gas-phase reaction Li(NMe2) → LiH + MeN=CH2
functional: PBE0-D3(BJ)
remark: not checked against measurements
reaction enthalpy change, ΔH$_{rxn}$ (298 K): 157.3 kJ/mol
entropy of reaction at 298 K and 1 bar: 138 J/(mol K)

gas-phase reaction Ga(NEt2)3 + H2S → Ga(NEt2)2(SH) + HNEt2
functional: PBE0-D3(BJ)
remark: not checked against measurements
reaction enthalpy change, ΔH$_{rxn}$ (298 K): -67.2 kJ/mol
entropy of reaction at 298 K and 1 bar: 38 J/(mol K)

the gas-phase silylation Zn(CH3)2 + Si2H6 → Zn(SiH3)(CH3) + SiH3CH3
functional: ωB97M-V//ωB97X-D3(BJ)
remark: not checked against measurements
enthalpy change from reactants to products at 298 K: -37.4 kJ/mol
Gibbs free energy change for the reaction at 100 °C and 1 bar: -37.2 kJ/mol
Gibbs free energy change for the reaction at 200 °C and 1 bar: -36.9 kJ/mol
Gibbs free energy change for the reaction at 300 °C and 1 bar: -36.5 kJ/mol
Gibbs free energy change for the reaction at 400 °C and 1 bar: -36.1 kJ/mol

gas-phase reaction Ti(CH3)Cl3 → Ti(CH3)Cl2 + Cl
functional: r²SCAN-D4//PBE0-D3(BJ)
remark: not checked against measurements
molar enthalpy of reaction at 298 K: 437.3 kJ/mol

gas-phase reaction Lu(OMe)3 → LuH(OMe)2 + HCHO
functional: ωB97M(2)//PBE0-D3(BJ)
remark: not checked against measurements
reaction enthalpy change, ΔH$_{rxn}$ (298 K): 250.8 kJ/mol

gas-phase reaction MoEt6 → MoHEt5 + C2H4
functional: CCSD(T)//PBE0-D3(BJ)
remark: not checked against measurements
reaction enthalpy change, ΔH$_{rxn}$ (298 K): 57.2 kJ/mol

gas-phase ligand exchange Ti(N(CH3)2)4 + AlH3 → TiH(N(CH3)2)3 + AlH2(N(CH3)2)
functional: ωB97M-V//ωB97X-D3(BJ)
remark: not checked against measurements
enthalpy change from reactants to products at 298 K: -7.8 kJ/mol
Gibbs free energy change for the reaction at 100 °C and 1 bar: -13.2 kJ/mol
Gibbs free energy change for the reaction at 200 °C and 1 bar: -16.0 kJ/mol
Gibbs free energy change for the reaction at 300 °C and 1 bar: -18.9 kJ/mol
Gibbs free energy change for the reaction at 400 °C and 1 bar: -22.0 kJ/mol

the gas-phase reaction Al(CH3CH(CH2)CH3)2(CH3O) → Al(CH3CH(CH2)CH3)(CH3O)(CH3) + CH3CHCH2
functional: ωB97M(2)//PBE0-D3(BJ)
remark: the same calculation in ωB97M-V missed its lab check
molar enthalpy of reaction at 298 K: 78.2 kJ/mol

the gas-phase reaction Al(N(CH3)2)2(dmap) → Al(N(CH3)2)(dmap) + N(CH3)2, dmap: 1-dimethylamino-2-propoxide
functional: RPBE//PBE0-D3(BJ)
remark: not checked against measurements
molar enthalpy of reaction at 298 K: 312.0 kJ/mol

the gas-phase protolysis RhCl(CO)2 + (CH3)2NNH2 → Rh(CH3N(CH3)NH)(CO)2 + HCl
functional: r²SCAN-D4//ωB97X-D3(BJ)
remark: the same calculation in ωB97M-V missed its lab check on transition metals' reaction enthalpies
enthalpy change from reactants to products at 298 K: -28.4 kJ/mol

the gas-phase reaction Sn(OEt)4 + HF → SnF(OEt)3 + EtOH
functional: ωB97M-V//PBE0-D3(BJ)
remark: not checked against measurements
reaction enthalpy change, ΔH$_{rxn}$ (298 K): -28.7 kJ/mol
G(products) − G(reactants) at 298 K and 1 bar: -42 kJ/mol
G(products) − G(reactants) at 500 K and 1 bar: -52 kJ/mol
G(products) − G(reactants) at 700 K and 1 bar: -63 kJ/mol

the gas-phase reaction Ca(iPr-amd)2 + H2O → Ca(OH)(iPr-amd) + HiPr-amd, iPr-amd: N,N'-diisopropylacetamidinato
functional: ωB97M-V//PBE0-D3(BJ)
remark: not checked against measurements
reaction enthalpy change, ΔH$_{rxn}$ (298 K): 39.1 kJ/mol
G(products) − G(reactants) at 298 K and 1 bar: 23 kJ/mol
G(products) − G(reactants) at 500 K and 1 bar: 11 kJ/mol
G(products) − G(reactants) at 700 K and 1 bar: -1 kJ/mol